DFT results

## gaseous PH2(SiH3), name: (silyl)phosphine
ωB97M-V//ωB97X-D3(BJ) results
weight of P-centered 3p orbitals in the vertical-ionization hole orbital: 71 %
weight of P-centered 3s orbitals in the vertical-ionization hole orbital: 11 %
weight of H-centered 1s orbitals in the vertical-ionization hole orbital: 8 %
weight of Si-centered 3p orbitals in the vertical-ionization hole orbital: 8 %
rms radius of the orbital vacated by ionization without geometry relaxation: 1.7 angstrom

## gaseous PH2Cl, name: chlorophosphine
ωB97M-V//ωB97X-D3(BJ) results
weight of P-centered 3p orbitals in the vertical-ionization hole orbital: 45 %
weight of Cl-centered 3p orbitals in the vertical-ionization hole orbital: 34 %
weight of P-centered 3s orbitals in the vertical-ionization hole orbital: 12 %
weight of H-centered 1s orbitals in the vertical-ionization hole orbital: 7 %
rms radius of the orbital vacated by ionization without geometry relaxation: 1.7 angstrom

## gaseous ZrF4(PMe3), name: tetrafluoro(trimethylphosphine)zirconium
ωB97M-V//ωB97X-D3(BJ) results
weight of P-centered 3p orbitals in the vertical-ionization hole orbital: 53 %
weight of C-centered 2p orbitals in the vertical-ionization hole orbital: 11 %
weight of H-centered 1s orbitals in the vertical-ionization hole orbital: 10 %
weight of F-centered 2p orbitals in the vertical-ionization hole orbital: 9 %
weight of P-centered 3s orbitals in the vertical-ionization hole orbital: 7 %
weight of Zr-centered 4d orbitals in the vertical-ionization hole orbital: 4 %

## gaseous PH2(OSiMe3), name: (trimethylsiloxy)phosphine
ωB97M-V//ωB97X-D3(BJ) results
weight of P-centered 3p orbitals in the vertical-ionization hole orbital: 54 %
weight of O-centered 2p orbitals in the vertical-ionization hole orbital: 16 %
weight of P-centered 3s orbitals in the vertical-ionization hole orbital: 14 %
weight of H-centered 1s orbitals in the vertical-ionization hole orbital: 11 %
rms radius of the orbital vacated by ionization without geometry relaxation: 1.6 angstrom

## gaseous P(tBu), name: (tert-butyl)phosphorus
ωB97M-V//ωB97X-D3(BJ) results
weight of P-centered 3p orbitals in the vertical-ionization hole orbital: 93 %
rms radius of the orbital vacated by ionization without geometry relaxation: 1.6 angstrom

## gaseous P(tBu)Cl2, name: (tert-butyl)dichlorophosphine
ωB97M-V//ωB97X-D3(BJ) results
weight of P-centered 3p orbitals in the vertical-ionization hole orbital: 40 %
weight of Cl-centered 3p orbitals in the vertical-ionization hole orbital: 29 %
weight of C-centered 2p orbitals in the vertical-ionization hole orbital: 16 %
weight of P-centered 3s orbitals in the vertical-ionization hole orbital: 10 %
rms radius of the orbital vacated by ionization without geometry relaxation: 1.9 angstrom

## gaseous P(vinyl)2, name: divinylphosphorus
ωB97M-V//ωB97X-D3(BJ) results
weight of P-centered 3p orbitals in the vertical-ionization hole orbital: 60 %
weight of C-centered 2p orbitals in the vertical-ionization hole orbital: 40 %
rms radius of the orbital vacated by ionization without geometry relaxation: 2.2 angstrom

## gaseous PH(NMe2), name: (dimethylamido)hydridophosphorus
ωB97M-V//ωB97X-D3(BJ) results
weight of P-centered 3p orbitals in the vertical-ionization hole orbital: 69 %
weight of N-centered 2p orbitals in the vertical-ionization hole orbital: 24 %
weight of H-centered 1s orbitals in the vertical-ionization hole orbital: 4 %
rms radius of the orbital vacated by ionization without geometry relaxation: 1.7 angstrom

## gaseous P(OMe), name: methoxophosphorus
ωB97M-V//ωB97X-D3(BJ) results
weight of P-centered 3p orbitals in the vertical-ionization hole orbital: 79 %
weight of O-centered 2p orbitals in the vertical-ionization hole orbital: 18 %
rms radius of the orbital vacated by ionization without geometry relaxation: 1.5 angstrom

## gaseous TaF5(PH3), name: pentafluoro(phosphine)tantalum
ωB97M-V//ωB97X-D3(BJ) results
weight of P-centered 3p orbitals in the vertical-ionization hole orbital: 54 %
weight of F-centered 2p orbitals in the vertical-ionization hole orbital: 24 %
weight of P-centered 3s orbitals in the vertical-ionization hole orbital: 8 %
weight of H-centered 1s orbitals in the vertical-ionization hole orbital: 7 %
rms radius of the orbital vacated by ionization without geometry relaxation: 1.9 angstrom

## gaseous HfF4(PH3), name: tetrafluoro(phosphine)hafnium
ωB97M-V//ωB97X-D3(BJ) results
weight of P-centered 3p orbitals in the vertical-ionization hole orbital: 58 %
weight of F-centered 2p orbitals in the vertical-ionization hole orbital: 21 %
weight of P-centered 3s orbitals in the vertical-ionization hole orbital: 9 %
weight of H-centered 1s orbitals in the vertical-ionization hole orbital: 7 %
rms radius of the orbital vacated by ionization without geometry relaxation: 1.9 angstrom

## gaseous P2, name: diphosphorus
ωB97M-V//ωB97X-D3(BJ) results
weight of P-centered 3p orbitals in the vertical-ionization hole orbital: 96 %
rms radius of the orbital vacated by ionization without geometry relaxation: 1.5 angstrom